Simulation summary

compound; case; theory; result
O adatom on Al/Ru-terminated RuAl(110); -; rev-vdW-DF2; "shortest interfacial O–Al bond, adsorbate O to surface Al 1.80 Å; shortest interfacial O–Ru bond, adsorbate O to surface Ru 2.02 Å"
Hhfac adsorbed on Al/Cu-terminated η2-CuAl(001) (axes b < c < a); Hhfac: hexafluoroacetylacetone (enol); rev-vdW-DF2; "shortest interfacial O–Al bond, adsorbate O to surface Al 1.85 Å; shortest interfacial C–Al bond, adsorbate C to surface Al 2.14 Å; length of the longest O-C bond within the adsorbed species 1.49 Å; length of the longest C-C bond within the adsorbed species 1.52 Å; length of the longest C-F bond within the adsorbed species 1.37 Å"